Within RPBE, Cu at the Σ9 (114)[1-10] symmetric tilt grain boundary in fcc Ir (one solute atom per 1.25 nm²) (remark: only its sign in r2SCAN was checked against measurements; the parted cell's thin grains changed as it relaxed) is found to have a change in Griffith work of interfacial separation per solute atom (Rice-Wang, negative if embrittling), solute at the energetically preferred site on either fracture surface of -0.47 eV.

Within RPBE, S substituting for Mo at the coincidence interface of tetragonal MoSi2(110) with TiN(001) (1 solute per 1.06 nm², 6:12 surface unit cell match, twist angle 1.7°, TiN strain 2.7% and -3.8%) (remark: the same calculation in r2SCAN missed its lab check; an idealized interface, with no sites tried inside the TiN) is found to have a solute-induced change in the work of separation per solute atom in the Rice-Wang model, solute on the MoSi2 side after fracture (negative = embrittling) of -1.85 eV.